r2SCAN gives Ni2InSn (Pmm2) an unscreened Drude plasma frequency ħω_p of 4.53 eV, a minimum unscreened plasma energy over polarizations of 3.14 eV, a position of the lowest plasmon resonance of 13.11 eV, a Q_LSP (−ε′/ε″) at 633 nm of 0.54, a solar absorptance αs (opaque) of 40 % and a daylight transmittance of a 10 nm film of 40 %.
r2SCAN gives LaNi4Sb2 (P42/mnm, tetragonal) an unscreened Drude plasma frequency ħω_p of 2.97 eV, a minimum unscreened plasma energy over polarizations of 2.86 eV, a position of the lowest plasmon resonance of 15.19 eV, a Q_LSP (−ε′/ε″) at 633 nm of 0.03, a solar absorptance αs (opaque) of 47 % and a daylight transmittance of a 10 nm film of 31 %.
r2SCAN gives Pd2InGe (P21/m, monoclinic) an unscreened Drude plasma frequency ħω_p of 6.15 eV, a minimum unscreened plasma energy over polarizations of 4.94 eV, a position of the lowest plasmon resonance of 11.70 eV, a Q_LSP (−ε′/ε″) at 633 nm of 0.56, a solar absorptance αs (opaque) of 33 % and a daylight transmittance of a 10 nm film of 32 %.
r2SCAN gives Mg2InGa6 (Immm) an unscreened Drude plasma frequency ħω_p of 5.71 eV, a minimum unscreened plasma energy over polarizations of 4.89 eV, a position of the lowest plasmon resonance of 13.22 eV, a Q_LSP (−ε′/ε″) at 633 nm of 0.31, a solar absorptance αs (opaque) of 28 % and a daylight transmittance of a 10 nm film of 10 %.
r2SCAN predicts that Ni3ZnGa3 (R-3m, rhombohedral) has an unscreened Drude plasma frequency ħω_p of 6.69 eV, a position of the lowest plasmon resonance of 14.75 eV, a Q_LSP (−ε′/ε″) at 633 nm of 0.37, a solar absorptance αs (opaque) of 35 %, a daylight transmittance of a 10 nm film of 41 % and a width of the hyperbolic region of 0.00 eV.
r2SCAN predicts that MgPtAl5 (P4/mmm, tetragonal) has an unscreened Drude plasma frequency ħω_p of 6.23 eV, a minimum unscreened plasma energy over polarizations of 5.89 eV, a position of the lowest plasmon resonance of 16.03 eV, a Q_LSP (−ε′/ε″) at 633 nm of 0.59, a solar absorptance αs (opaque) of 27 % and a daylight transmittance of a 10 nm film of 14 %.
r2SCAN gives Sr2Cu2Ga3 (C2/m, monoclinic) an unscreened Drude plasma frequency ħω_p of 3.96 eV, a minimum unscreened plasma energy over polarizations of 1.98 eV, a position of the lowest plasmon resonance of 11.61 eV, a Q_LSP (−ε′/ε″) at 633 nm of 0.46, a solar absorptance αs (opaque) of 41 % and a daylight transmittance of a 10 nm film of 39 %.
r2SCAN predicts that La2ScAl (P21/m, monoclinic) has an unscreened Drude plasma frequency ħω_p of 2.18 eV, a minimum unscreened plasma energy over polarizations of 1.86 eV, a position of the lowest plasmon resonance of 12.07 eV, a Q_LSP (−ε′/ε″) at 633 nm of 0.17, a solar absorptance αs (opaque) of 39 % and a daylight transmittance of a 10 nm film of 21 %.
r2SCAN+rVV10 gives inverse perovskite La3InO an unscreened Drude plasma frequency ħω_p of 3.82 eV, a position of the lowest plasmon resonance of 8.34 eV, a Q_LSP (−ε′/ε″) at 633 nm of 0.44, a solar absorptance αs (opaque) of 41 %, a daylight transmittance of a 10 nm film of 28 % and an average interband ε₂ between 800 and 2500 nm of 27.
r2SCAN gives SrCu7Zn5 (Imm2, orthorhombic) an unscreened Drude plasma frequency ħω_p of 5.66 eV, a minimum unscreened plasma energy over polarizations of 5.31 eV, a position of the lowest plasmon resonance of 11.87 eV, a Q_LSP (−ε′/ε″) at 633 nm of 1.5, a solar absorptance αs (opaque) of 24 % and a daylight transmittance of a 10 nm film of 33 %.
r2SCAN gives TiTaW4 (Cmmm, orthorhombic) an unscreened Drude plasma frequency ħω_p of 5.91 eV, a minimum unscreened plasma energy over polarizations of 4.57 eV, a position of the lowest plasmon resonance of 15.33 eV, a solar absorptance αs (opaque) of 38 %, a daylight transmittance of a 10 nm film of 19 % and a width of the hyperbolic region of 0.00 eV.
r2SCAN gives Pt3Cu (R-3m) an unscreened Drude plasma frequency ħω_p of 7.37 eV, a minimum unscreened plasma energy over polarizations of 5.24 eV, a Q_LSP (−ε′/ε″) at 633 nm of 0.85, a solar absorptance αs (opaque) of 23 %, a daylight transmittance of a 10 nm film of 20 % and a width of the hyperbolic region of 0.00 eV.